Simulation summary

At the PBEsol interface line-up with HSE06 oxide band edges level, the high-k/metal gate stack of TiC over 2.5 nm HfO2 over 0.7 nm SiO2 with 3 N incorporated in the oxygen plane and 4 Al in the contact plane shows an effective work function φ_eff of 4.23 eV.